(101) face of alpha-cristobalite SiO$_2$ carrying 4.9 hydroxyls per square nanometre as single silanols, C atom (in C7H17HfN2O2; bonded to 3 H and C; one of 2 alike) of the adsorbed product of the step O-Hf(NEtMe)3* + HCOOH → O-Hf(NEtMe)2(O2CH)* + HNEtMe (earlier: Hf(NEtMe)4 binds at O-H and loses NEtMe as HNEtMe), coverage 0.61 per nm² by r2SCAN ΔSCF on r2SCAN+rVV10 geometries (remark: not checked against measurements; the product may have lower forms) => core-level C 1s binding-energy shift (relative to C bonded to 3 H and C in gaseous Hf(NEtMe)4) -0.28 eV, initial-state part of the C 1s shift (relative to C bonded to 3 H and C in gaseous Hf(NEtMe)4) 0.34 eV, final-state (screening) part of the C 1s shift (relative to C bonded to 3 H and C in gaseous Hf(NEtMe)4) -0.62 eV
β-Si$_3$N$_4$(0001) slab terminated by 6.0 NH$_2$ and 6.0 NH per square nanometer of surface, C atom (in C5H7O2, which has no bond to the surface; bonded to O and 2 C; one of 2 alike) of reacted acetylacetone (enol) (split into C5H7O2 (with no bond to the surface) and H (on N)), coverage 0.67 per nm² by r2SCAN ΔSCF on r2SCAN+rVV10 geometries (remark: not checked against measurements; other products may be lower) => core-level C 1s binding-energy shift (relative to C bonded to O and 2 C in gaseous Hacac, C-O 1.25 Å, C-C 1.43 to 1.50 Å) -2.40 eV, initial-state part of the C 1s shift (relative to C bonded to O and 2 C in gaseous Hacac, C-O 1.25 Å, C-C 1.43 to 1.50 Å) -1.33 eV, final-state (screening) part of the C 1s shift (relative to C bonded to O and 2 C in gaseous Hacac, C-O 1.25 Å, C-C 1.43 to 1.50 Å) -1.07 eV
SiO2 on the polar faces of 4H-SiC (model 4), C atom (bonded to 2 H at 1.09 to 1.10 Å and 2 C at 1.61 Å; bonded to the added H; 0.5 Å into the 4H-SiC from the interface at the Si face (0001) of 4H-SiC) at a regular C-C bond with added 2 H (charge 0; 0.6 Å into the 4H-SiC from the interface at the Si face (0001) of 4H-SiC) in a stack by PBEsol ΔSCF on HSE06 geometries (remark: atoms' shifts narrowly missed their lab check; one small model of the interface; the named bond stays whole, and another breaks) => core-level C 1s binding-energy shift (relative to the same atom without the defect) -0.46 eV, initial-state part of the C 1s shift (relative to the same atom without the defect) -0.73 eV, final-state (screening) part of the C 1s shift (relative to the same atom without the defect) 0.27 eV
gaseous isobutene, C atom (bonded to 3 H and C; one of 2 alike), isolated molecule by all-electron r2SCAN ΔSCF on r2SCAN+rVV10 geometries => core-level C 1s binding-energy shift (relative to C bonded to 4 H in gaseous CH4) -0.14 eV
bare Ge(100), with buckled dimers (p(2×2)), C atom (bonded to H and 2 C; C-C 1.36 to 1.48 Å) of intact adsorbed Pt(MeCp)Me3, coverage 0.78 per nm² by HSE06 ΔSCF on r2SCAN+rVV10 geometries (remark: not checked against measurements; partly dissociated, with a bond stretched by over 18%; at best metastable, as a reacted form is lower; less sure, as electrons probably drifted into a level that the hole pulls down) => core-level C 1s binding-energy shift (relative to C bonded to H, 2 C and Pt in gaseous Pt(MeCp)Me3, 1.43, 1.43 and 2.33 Å from its heavy neighbours) -1.16 eV
bare W(110), C atom (in C2H6Al; bonded to 3 H and Al, and to W of the surface) of the adsorbed product of the step AlHMe2 → AlMe2* + H*, coverage 0.88 per nm² by PBEsol ΔSCF on r2SCAN+rVV10 geometries (remark: not checked against measurements; the product may have lower forms) => core-level C 1s binding-energy shift (relative to C bonded to 3 H and Al in gaseous AlHMe2, after adding the adsorbate-free surface's work function) -1.35 eV
hydroxylated monoclinic HfO$_2$($\bar{1}$11) surface (2.3 terminal OH/nm², 2.3 bridging OH/nm²), C atom (bonded to 3 H and O; C-O 1.39 Å) of intact adsorbed Ti(OMe)4, coverage 0.76 per nm² by HSE06 ΔSCF on r2SCAN+rVV10 geometries (remark: not checked against measurements; a bond of the surface opens) => core-level C 1s binding-energy shift (relative to C bonded to 3 H and O in gaseous Ti(OMe)4) 0.71 eV
hydroxylated m-ZrO$_2$($\bar{1}$11) at a bridging OH coverage of 4.5 nm⁻², C atom (bonded to 2 H, C and Al; C-C 1.53 Å, C-Al 2.01 Å) of intact adsorbed AlEt3, coverage 0.75 per nm² by PBEsol ΔSCF on r2SCAN+rVV10 geometries (remark: not checked against measurements; a bond of the surface opens) => core-level C 1s binding-energy shift (relative to C bonded to 2 H, C and Al in gaseous AlEt3) -1.66 eV
h-BN [#194], complex formed by a Mg-for-B substitution and a C-for-N substitution ($\mathrm{Mg_{B}}$–$\mathrm{C_{N}}$), at the measured lattice, charge 0, atom: C with 2 B at 1.47 Å and 1 Mg at 2.11 Å, part of the defect by PBEsol ΔSCF on r2SCAN geometries (remark: such values missed their lab check; less sure, as charge may have moved towards the hole) => core-level C 1s binding-energy shift (relative to C on N's site at charge -1) 3.32 eV
GaAs, complex formed by a Se-for-As substitution and a C-for-As substitution ($\mathrm{Se_{As}}$–$\mathrm{C_{As}}$), charge 0, atom: C with 4 Ga at 2.02 to 2.06 Å, part of the defect by r2SCAN ΔSCF (remark: such values missed their lab check; one k-point can split like atoms by about 0.3 eV) => core-level C 1s binding-energy shift (relative to C on As's site at charge -1) 0.29 eV, initial-state part of the C 1s shift (relative to C on As's site at charge -1) 0.29 eV, final-state (screening) part of the C 1s shift (relative to C on As's site at charge -1) 0.00 eV
clean (111) surface of rhodium, C atom (bonded to 3 H and Si) of intact adsorbed SiMeCl3, coverage 1.01 per nm² by RPBE ΔSCF on r2SCAN+rVV10 geometries (remark: not checked against measurements; at best metastable, as a reacted form is lower) => core-level C 1s binding-energy shift (relative to C bonded to 3 H and Si in gaseous SiMeCl3, after adding the adsorbate-free surface's work function) -1.27 eV
bare Si(100), with buckled dimers (p(2×2)), C atom (in C8H21N2Si; bonded to N and 3 C; C-N 1.48 Å, C-C 1.53 Å) of reacted SiH2(NHtBu)2 (split into C8H21N2Si (on Si) and H (on Si)), coverage 0.42 per nm² by HSE06 ΔSCF on r2SCAN+rVV10 geometries (remark: not checked against measurements; other products may be lower) => core-level C 1s binding-energy shift (relative to C bonded to N and 3 C in gaseous SiH2(NHtBu)2) 0.16 eV
bare β-Ga2O3(010), C atom (bonded to 3 H and N; one of 8 alike) of intact adsorbed Hf(NMe2)4, coverage 0.73 per nm² by PBEsol ΔSCF on r2SCAN+rVV10 geometries (remark: not checked against measurements; the surface is metastable, as it has a lower form; partly dissociated, with a bond stretched by over 18%; a bond of the surface opens) => core-level C 1s binding-energy shift (relative to C bonded to 3 H and N in gaseous Hf(NMe2)4, a mean over 8 such atoms) 0.46 eV
bare α-Al$_2$O$_3$ (0001) substrate, C atom (bonded to 3 H and N; one of 4 alike) of intact adsorbed SiH2(NMe2)2, coverage 0.73 per nm² by PBEsol ΔSCF on r2SCAN+rVV10 geometries (remark: not checked against measurements; partly dissociated, with a bond stretched by over 18%; a bond of the surface opens) => core-level C 1s binding-energy shift (relative to C bonded to 3 H and N in gaseous SiH2(NMe2)2) -0.52 eV
bare Ir(111), C atom (in C14H17Ru; bonded to H and C, and to 2 Ir of the surface) of reacted Ru(EtCp)2 (split into C14H17Ru (on Ir) and H (on Ir)), coverage 0.98 per nm² by PBEsol ΔSCF on r2SCAN+rVV10 geometries (remark: not checked against measurements; other products may be lower) => core-level C 1s binding-energy shift (relative to C bonded to H, 2 C and Ru in gaseous Ru(EtCp)2, the lower in binding energy of 2 such, after adding the adsorbate-free surface's work function) -0.39 eV
pristine anatase TiO$_2$(101), C atom (bonded to 3 H and Al; one of 2 alike) of intact adsorbed AlMe2(OiPr), coverage 0.86 per nm² by r2SCAN ΔSCF on r2SCAN+rVV10 geometries (remark: not checked against measurements) => core-level C 1s binding-energy shift (relative to C bonded to 3 H and Al in gaseous AlMe2(OiPr)) -1.14 eV, initial-state part of the C 1s shift (relative to C bonded to 3 H and Al in gaseous AlMe2(OiPr)) 0.01 eV, final-state (screening) part of the C 1s shift (relative to C bonded to 3 H and Al in gaseous AlMe2(OiPr)) -1.15 eV
bare NiSi(010), in the setting Pnma, whose b is the shortest axis, C atom (bonded to O and Co, and to Si of the surface) of intact adsorbed dicobalt hexacarbonyl tert-butylacetylene, coverage 0.44 per nm² by r2SCAN ΔSCF on r2SCAN+rVV10 geometries (remark: not checked against measurements; the thin slab distorts; the surface is metastable, as it has a lower form; partly dissociated, with a bond stretched by over 18%; a bond of the surface opens) => core-level C 1s binding-energy shift (relative to C bonded to O and Co in gaseous CCTBA, a mean over 6 such atoms, after adding the adsorbate-free surface's work function) -3.27 eV, initial-state part of the C 1s shift (relative to C bonded to O and Co in gaseous CCTBA, a mean over 6 such atoms, after adding the adsorbate-free surface's work function) -0.49 eV, final-state (screening) part of the C 1s shift (relative to C bonded to O and Co in gaseous CCTBA, a mean over 6 such atoms, after adding the adsorbate-free surface's work function) -2.78 eV
hydroxylated hexagonal La$_2$O$_3$(0001) with a surface OH concentration of 10.0 × 10¹⁴ cm⁻², C atom (in CHO2; bonded to H and 2 O) of the adsorbed product of the step OH* + HCOOH → O2CH* + H2O, coverage 0.83 per nm² by HSE06 ΔSCF on r2SCAN+rVV10 geometries (remark: not checked against measurements; one of several forms of this termination; the surface is metastable, as it has a lower form; the product may have lower forms; a little less sure, as it converged slowly) => core-level C 1s binding-energy shift (relative to C bonded to H and 2 O in gaseous HCOOH) -3.07 eV
gaseous 1-methylcyclopentadiene (MeCpH), C atom (bonded to 3 H and C), isolated molecule by all-electron r2SCAN ΔSCF on r2SCAN+rVV10 geometries => core-level C 1s binding-energy shift (relative to C bonded to 4 H in gaseous CH4) -0.13 eV
clean (0001) surface of ruthenium, C atom (bonded to H and 2 C, and to Ru of the surface; one of 4 alike) of intact adsorbed (benzene)(1,3-cyclohexadiene)ruthenium, coverage 0.99 per nm² by r2SCAN ΔSCF on r2SCAN+rVV10 geometries (remark: not checked against measurements; partly dissociated, with a bond stretched by over 18%) => core-level C 1s binding-energy shift (relative to C bonded to H, 2 C and Ru in gaseous Ru(C6H6)(chd), a mean over 6 such atoms, after adding the adsorbate-free surface's work function) -1.36 eV, initial-state part of the C 1s shift (relative to C bonded to H, 2 C and Ru in gaseous Ru(C6H6)(chd), a mean over 6 such atoms, after adding the adsorbate-free surface's work function) 1.09 eV, final-state (screening) part of the C 1s shift (relative to C bonded to H, 2 C and Ru in gaseous Ru(C6H6)(chd), a mean over 6 such atoms, after adding the adsorbate-free surface's work function) -2.45 eV
clean CoSi$_2$(111) with the surface stacking sequence Si/Co/Si, C atom (bonded to H, 2 C and Ni; one of 6 alike) of intact adsorbed NiCp2, coverage 0.91 per nm² by RPBE ΔSCF on r2SCAN+rVV10 geometries (remark: not checked against measurements; partly dissociated, with a bond stretched by over 18%) => core-level C 1s binding-energy shift (relative to C bonded to 4 H in gaseous CH4, after adding the adsorbate-free surface's work function) -1.50 eV
InGaZnO$_4$ (amorphous, 6.9 surface OH per nm²), C atom (in C2H5Al; bonded to 2 H, C and Al) of the adsorbed product of the step O-H* + O-AlEt2* → (O)2AlEt* + C2H6 (earlier: AlEt3 monomer binds at O-H and loses Et as C2H6), coverage 0.86 per nm² by r2SCAN ΔSCF on r2SCAN+rVV10 geometries (remark: not checked against measurements; one small patch, and a learned potential made the glass; the surface is metastable, as it has a lower form; the product may have lower forms) => core-level C 1s binding-energy shift (relative to C bonded to 2 H, C and Al in gaseous AlEt3) -1.64 eV, initial-state part of the C 1s shift (relative to C bonded to 2 H, C and Al in gaseous AlEt3) -0.71 eV, final-state (screening) part of the C 1s shift (relative to C bonded to 2 H, C and Al in gaseous AlEt3) -0.93 eV
bare Mo(110), C atom (in C2H6N; bonded to 3 H and N; one of 2 alike) of the adsorbed product of the step Hf(NMe2)4 → Hf(NMe2)3* + NMe2*, coverage 0.89 per nm² by PBEsol ΔSCF on r2SCAN+rVV10 geometries (remark: not checked against measurements; the product may have lower forms) => core-level C 1s binding-energy shift (relative to C bonded to 3 H and N in gaseous Hf(NMe2)4, a mean over 8 such atoms, after adding the adsorbate-free surface's work function) -0.80 eV
clean In$_{0.5}$Ga$_{0.5}$As(110), C atom (in C2H6Ga; bonded to 3 H and Ga; one of 2 alike) of reacted GaMe3 (split into C2H6Ga (on As) and CH3 (on Ga)), coverage 0.69 per nm² by PBEsol ΔSCF on r2SCAN+rVV10 geometries (remark: not checked against measurements; the alloy is an ordered stand-in; other products may be lower) => core-level C 1s binding-energy shift (relative to C bonded to 3 H and Ga in gaseous GaMe3) -0.97 eV